[r²SCAN] Hf2ZrRu3 (space group #164), Ru-99 Mossbauer data: mean isomer shift against Ru metal = -0.08 mm/s
[r²SCAN] Ta2Ru5ZnB2 (space group #127), Ru-99 Mossbauer data: mean isomer shift against Ru metal = -0.21 mm/s
[r²SCAN] Sc5VRu6 (space group Cmmm), 99Ru Mössbauer spectrum: mean isomer shift against Ru metal = -0.08 mm/s
[r²SCAN] TaVRu2Sb2 (space group #6), Ru-99 Mossbauer data: mean isomer shift against Ru metal = -0.17 mm/s
[r²SCAN] Zr6NiRu5 (space group #71), Ru-99 Mossbauer data: mean isomer shift against Ru metal = 0.00 mm/s
[r²SCAN] TaNb6Ru5 (space group Cmmm), 99Ru Mössbauer spectrum: mean isomer shift against Ru metal = 0.02 mm/s
[r²SCAN] CrRu5Si4 (space group P4/mmm), 99Ru Mössbauer spectrum: mean isomer shift against Ru metal = -0.37 mm/s
[r²SCAN] V5MnRu6 (space group #65), Ru-99 Mossbauer data: mean isomer shift against Ru metal = 0.04 mm/s